Simulation summary

monoclinic zirconium dioxide (space group P21/c), W dopant on a Zr site, charge +1, spin 1/2, about C1 symmetry, nucleus: O with 1 W at 1.95 Å and 2 Zr at 2.13 to 2.24 Å, 1.95 Å from the atom with the most spin by r²SCAN on HSE06 geometries (remark: in a test radical the isotropic part was over 25% off the all-electron value) → isotropic ¹⁷O hyperfine coupling a -2.47 MHz, axial ¹⁷O hyperfine coupling b (A∥ = a + 2b) -4.89 MHz
HfO2 (space group Pca21), Si on Hf's site next to a vacancy of O, charge -3, spin 1/2, on the O site with 3 Hf at a mean 2.10 Å, about C1 symmetry, nucleus: O with 1 Si at 1.79 Å and 2 Hf at 2.08 to 2.11 Å, 1.79 Å from the atom with the most spin by r²SCAN on HSE06 geometries (remark: the electron may be partly the host's own; in a test radical the isotropic part was over 25% off the all-electron value) → isotropic ¹⁷O hyperfine coupling a -28.4 MHz, axial ¹⁷O hyperfine coupling b (A∥ = a + 2b) -3.63 MHz
ordered Hf0.5Zr0.5O2 (space group Pc), defect pair of an Al dopant on a Hf site and an Al dopant on a Hf site, polar orthorhombic phase, Hf and Zr in alternate (001) planes, charge -1, spin 1/2, about C1 symmetry, nucleus: O with 1 Al at 2.03 Å, 1 Hf at 2.05 Å, 1 Zr at 2.18 Å and 1 O at 2.24 Å, 2.24 Å from the atom with the most spin by r²SCAN on HSE06 geometries (remark: this charge is never the stable one; in a test radical the isotropic part was over 25% off the all-electron value) → isotropic ¹⁷O hyperfine coupling a -72.7 MHz, axial ¹⁷O hyperfine coupling b (A∥ = a + 2b) -41.4 MHz
sapphire (aluminum oxide), Ni dopant on an Al site, charge -2, spin 1/2, about C1 symmetry, nucleus: O with 3 Al at 1.77 to 1.87 Å and 1 Ni at 2.00 Å, 2.0 Å from the atom with the most spin by r²SCAN on HSE06 geometries (remark: in a test radical the isotropic part was over 25% off the all-electron value) → isotropic ¹⁷O hyperfine coupling a -7.11 MHz, axial ¹⁷O hyperfine coupling b (A∥ = a + 2b) -2.42 MHz
rock-salt magnesium oxide, Ag dopant on a Mg site, charge +1, spin 1, about Oh symmetry, nucleus: O with 5 Mg at 2.11 to 2.13 Å and 1 Ag at 2.15 Å, 2.15 Å from the atom with the most spin, mean of 6 alike by PBEsol on HSE06 geometries → isotropic ¹⁷O hyperfine coupling a -21.6 MHz, axial ¹⁷O hyperfine coupling b (A∥ = a + 2b) -15.3 MHz, quadrupole coupling eQVzz/h of ¹⁷O -4.46 MHz, net spin on the atom (in its Voronoi cell) 0.186 electrons
zircon (ZrSiO4), defect pair of a H interstitial and a F dopant on an O site, charge -1, spin 1/2, about C1 symmetry, nucleus: O with 1 Si at 1.65 Å and 2 Zr at 2.17 to 2.25 Å, 4.49 Å from the atom with the most spin by DD-PBE0 on HSE06 geometries → isotropic ¹⁷O hyperfine coupling a -6.01 MHz, axial ¹⁷O hyperfine coupling b (A∥ = a + 2b) -0.35 MHz, net spin on the atom (in its Voronoi cell) 0.002 electrons